Calculations on a Zn atom (bonded to 4 O; 3.25 Å from the defect) at an O vacancy holding two H (charge 0; as two H on metals; the missing O was bonded to 1 Ga and 2 Zn; nearest metals Ga at 1.8 Å, Zn at 2.0 Å, Zn at 2.1 Å, Zn at 2.8 Å and Zn at 3.7 Å) in amorphous gallium-zinc oxide (1:1 Ga:Zn) with LAK on r2SCAN geometries (remark: such values missed their lab check; a learned potential made the glass) yield a ⁶⁷Zn quadrupolar coupling constant C_Q of -23.8 MHz.

With DFT-r2SCAN, we obtain for the Y<sub>La</sub>–O<sub>i</sub> complex in hexagonal La<sub>2</sub>O<sub>3</sub> [P-3m1] (net charge -2, at the O lattice position having 4 La atoms 2.37 to 2.45 Å away) a Bader partial charge q on one oxygen atom lying 6.2 Å from the defect center of -1.39 e.

Calculations on an N atom (in C8H24N4O3Ta; bonded to 2 C and Ta; accepting an H bond from O; N-C 1.43 to 1.47 Å, N-Ta 2.17 Å; one of 3 alike) of the adsorbed product of the step O-Ta(NMe2)4* + O3 → O-Ta(NMe2)3(NMeCH2-OOOH)* (earlier: Ta(NMe2)5 binds at O-H and loses NMe2 as HNMe2) on OH-terminated α-cristobalite SiO<sub>2</sub>(101) bearing 4.9 single Si–OH groups per square nanometer (areal coverage of 0.61 per square nanometer) with r2SCAN on r2SCAN+rVV10 geometries (remark: the product may have lower forms) yield a Bader atomic charge q(N) in the electronic ground state of -1.23 e, a Bader charge of N with the core hole (hole charge included) of -1.18 e, an extra electrons in the adsorbate's Bader volumes with the core hole relative to the ground state (overestimate of charge transfer) of 0.12 and an initial-state ΔBE(N 1s) range across like atoms (max − min) of 0.22 eV.

With optB86b-vdW, we obtain for a 5-layer stack of WS2 in AbA BcB CaC BcB CaC stacking (sites lettered from the bottom, anions in capitals) (remark: not checked against measurements; this method probably binds layers somewhat too strongly) an interlayer E<sub>bind</sub> (per interface) of 25.10 meV Å⁻².

With HSE06 + transition-state theory with r2SCAN prefactors, we obtain for O interstitial in amorphous In-Ga-O (In:Ga = 1:5) (site average) (remark: a learned potential made the glass; not checked against measurements; it may sooner change its charge at most sites; a lower hop is often missed) a log10 Γ for the lowest-barrier hop of the O–O bond onto a different pair of O, Γ in s⁻¹, q = 0, 100 °C of -5.7, a log10 Γ for the lowest-barrier hop of the O–O bond onto a different pair of O, Γ in s⁻¹, q = 0, 250 °C of -0.3 and a log10 Γ for the lowest-barrier hop of the O–O bond onto a different pair of O, Γ in s⁻¹, q = 0, 400 °C of 2.7.

With PBEsol ΔSCF on r2SCAN+rVV10 geometries, we obtain for a surface Ti atom (bonded to 4 O, and to 2 F of the adsorbate; 1.6 Å below the adsorbate-free surface's top heavy atom) beside reacted NF3 (split into NO (with O from the slab, with no bond to the surface) and 3 × F (on Ti)) on hydroxylated anatase TiO2(001), with 4.7 terminal OH per nm² (coverage 0.78 per nm²) (remark: its lab check passed, but had no case like this; the real surface's full reconstruction is left out; other products may be lower; less sure for a transition metal in a compound) a ΔE<sub>B</sub>(Ti 2p3/2) relative to the substrate line of 0.16 eV.

Calculations on the (111) surface of CoSi<sub>2</sub>, terminated by a Si-Co-Si trilayer and initially bare, after adsorbing 8.2 O per square nanometre (in-plane supercell area: 1.10 nm2) with r2SCAN+rVV10 (remark: a rebuilt layer, which a real surface needn't reach; from a provisional projection) yield an average O–Si ICOHP of added O bonded to 2 Si of -8.13 eV and a mean ICOBI per O–Si bond, added O with 2 Si neighbours of 0.73.

With r2SCAN on HSE06 geometries, we obtain for K on Ga's site in wurtzite GaN [P63mc] (charge 0, spin 1, about Cs symmetry, nucleus: Ga with 4 N at 1.92 to 1.94 Å, 1.94 Å from the atom with the most spin, mean of 2 alike) a nuclear quadrupole coupling constant (NQCC) of gallium-69 of 14.3 MHz and a spin density integrated over the atom's Voronoi cell of -0.008 electrons.